Computed values

Calculations on 2H-stacked WS₂ (P63/mmc) in which nitrogen substitutes for 1% of the sulfur atoms (impurity density 3.7×10²⁰ cm⁻³) (periodically doped bulk layered solid, neutral dopants, cell held at the pristine r2SCAN+rVV10 size and shape, no spin-orbit interaction) with TASK on r2SCAN+rVV10 geometries (remark: the same calculation in HSE06 missed its lab check; the mass is rough, as the band is strongly mixed) yield an optical effective mass of the holes of 0.813 m_e and a unscreened plasma energy of 0.790 eV.
Calculations on cubic BN (F-43m) with C on 3.12% of the N sites (2.7×10²¹ cm⁻³) (periodic array of neutral dopants, at the undoped r2SCAN lattice, site symmetry -43m, no spin-orbit coupling) with LAK on r2SCAN geometries (remark: the same calculation in HSE06 missed its lab check; another form is close in energy, and other methods may prefer it) yield an optical effective mass of the holes of 0.774 m_e and a unscreened plasma energy of 2.18 eV.
Calculations on 2H-MoSe2 (P63/mmc) with Sb on 1% of the Se sites (3.2×10²⁰ cm⁻³) (bulk layered crystal, periodic array of neutral dopants, at the undoped r2SCAN+rVV10 lattice, no spin-orbit coupling) with LAK on r2SCAN+rVV10 geometries (remark: the same calculation in HSE06 missed its lab check) yield an optical effective mass of the holes of 1.04 m_e and a unscreened plasma energy of 0.655 eV.